| formula | symmetry | method | remark | result |
|---|---|---|---|---|
| K3LuF6 | Ia-3 | r2SCAN+rVV10 | - | net magnetization 0.0 μB/atom |
| Pt3Ge2 | Cmcm, orthorhombic | DFT-r2SCAN | - | density 14.99 g/cm3; energy relative to competing phases 10 meV atom⁻¹; crystal binding energy relative to isolated atoms 5.40 eV/atom; electronic density of states at the Fermi level N(EF) 0.36 per eV per atom |
| K3WS4 | Pnma, orthorhombic | DFT-HSE06 | - | calculated smallest direct gap 0.96 eV; calculated energy gap including spin-orbit interaction 0.95 eV |
| Ir6ZnGa2Al3 | Immm | DFT-r2SCAN | - | shear modulus of elasticity 123 GPa; elastic modulus 317 GPa |
| Ir6ZnGa5 | Immm, orthorhombic | DFT-r2SCAN | - | bulk modulus 247 GPa |
| La4Pt6O19 | P-3m1, trigonal | DFT-r2SCAN | the magnetic order is undecided | largest atomic magnetic moment 0.32 μ_B; magnetic polarization J 0.06 T; Fermi-level spin polarization magnitude 70 %; min(E_non-FM) − EFM 0.0 meV per magnetic atom |
| Ca6Ga2As2Se5 | R-3m, rhombohedral | DFT-r2SCAN | - | clamped-ion permittivity ε∞ computed with the r2SCAN functional 7.11 |
| Mg4SnGe11Se24 | P312, trigonal | the study of doping limits (r2SCAN+rVV10, against HSE06's band edges) | - | p-type doping limit relative to the valence band maximum 0.64 eV; n-type doping limit below the CBM -0.40 eV |